{"compound": "the reaction HCN* → CH* + N* on Al/Ru-terminated RuAl(110)", "method": "RPBE//rev-vdW-DF2", "remark": "not checked against measurements", "ΔrE for separately adsorbed species [eV]": -0.38}
{"compound": "reaction H2* + I* → HI* + H* on Al-terminated D023-ZrAl3(110)", "method": "rev-vdW-DF2", "remark": "not checked against measurements", "ΔrE for separately adsorbed species [eV]": 1.37}
{"compound": "Rh(100): cyclo[CH(CH2CH3)CH2CH2CH2CH2]* → cyclo[C(CH2CH3)CH2CH2CH2CH2]* + H*", "method": "RPBE//rev-vdW-DF2", "remark": "not checked against measurements", "ΔrE for separately adsorbed species [eV]": 0.49}
{"compound": "reaction Al(N(CH3)2)2(dmap)* → Al(N(CH3)2)(dmap)* + N(CH3)2* on Al-terminated NiAl(100)", "system": "dmap: 1-dimethylamino-2-propoxide", "method": "r²SCAN+rVV10//rev-vdW-DF2", "remark": "this method puts whole depositions too far uphill", "ΔrE for separately adsorbed species [eV]": -0.54}